First-principles data

| Formula | Case | Theory | Remark | Energy of a shear domain wall (Frenkel-Kontorova model) [eV/nm] | Energy of a tensile domain wall (Frenkel-Kontorova model) [eV/nm] | Width of a tensile domain wall (Frenkel-Kontorova model) [nm] |
|---|---|---|---|---|---|---|
| a bilayer of GaSe-type GaInTe2 (Te-Ga-In-Te from the bottom) on GaSe-type GaInTe2 (Te-In-Ga-Te from the bottom) sliding from AbbA BccB to AbbA CaaC stacking | sites lettered from the bottom, anions in capitals | optB86b-vdW | not checked against measurements; sensitive to the choice of valence shells | 0.707 | 1.147 | 5.39 |
| AP-stacked bilayer MgI₂ along the sliding path from AbC AcB to AbC BaC | registry given bottom first, anions in caps | optB86b-vdW | not checked against measurements; sensitive to the choice of valence shells | 0.440 | 0.723 | 5.34 |
| bilayer of SnSSe (Se-Sn-S from the bottom) on SnSSe (S-Sn-Se from the bottom) sliding from AbC AcB to AbC BaC stacking | registry given bottom first, anions in caps | optB86b-vdW | not checked against measurements; sensitive to the choice of valence shells | 0.759 | 1.234 | 5.36 |
| Al₂Se₃ bilayer (α-In₂Se₃ type) with the upper layer fourfold side down on the lower layer fourfold side up, sliding from AcBbA BcCaB to AcBbA CaAbC | registry given bottom first, anions in caps | optB86b-vdW | not checked against measurements; sensitive to the choice of valence shells | 0.708 | 1.202 | 7.98 |
| bilayer of BiTeBr (Te-Bi-Br from the bottom) on BiTeBr (Br-Bi-Te from the bottom) sliding from AcB CaB to AcB AbC stacking | registry given bottom first, anions in caps | rev-vdW-DF2 | not checked against measurements; sensitive to the choice of valence shells | 0.560 | 0.923 | 4.10 |
| bilayer of MoSSe (Se-Mo-S from the bottom) on MoSSe (S-Mo-Se from the bottom) sliding from AbA BcB to AbA CaC stacking | compressive normal stress of 8 GPa across the layers, letters run bottom to top, capital letters denote anions | rev-vdW-DF2 | not checked against measurements; sensitive to the choice of valence shells | 1.797 | 2.884 | 3.14 |
| antiparallel bilayer of CdI₂-type CaCl₂ sliding from AbC AcB to AbC BaC stacking | registry given bottom first, anions in caps | DFT (LDA) | not checked against measurements | 0.453 | 0.708 | 4.27 |
| a parallel bilayer of GaSe-type InTe sliding from AbbA BccB to AbbA CaaC stacking | sites lettered from the bottom, anions in capitals | DFT (LDA) | not checked against measurements | 0.743 | 1.231 | 4.95 |
| bilayer of α-In₂Se₃-type In₂S₃ (fourfold side up) on α-In₂Se₃-type In₂S₃ (fourfold side down) sliding from AbBcA BaCcB to AbBcA CbAaC stacking | compressive normal stress of 1 GPa across the layers, letters run bottom to top, capital letters denote anions | rev-vdW-DF2 | not checked against measurements; a layer's own planes slip at some shifts, so it may keep its form only by symmetry | 0.875 | 1.544 | 4.87 |
| bilayer of GaSe-type GaInS2 (S-In-Ga-S from the bottom) on GaSe-type GaInS2 (S-Ga-In-S from the bottom) sliding from AbbA BccB to AbbA CaaC stacking | registry given bottom first, anions in caps | DFT (LDA) | not checked against measurements | 0.665 | 1.102 | 6.50 |
| parallel bilayer GaS sliding from the AbbA BccB to the AbbA CaaC configuration | compressive normal stress of 2 GPa across the layers, letters run bottom to top, capital letters denote anions | r2SCAN+rVV10 | not checked against measurements | 1.044 | 1.688 | 5.08 |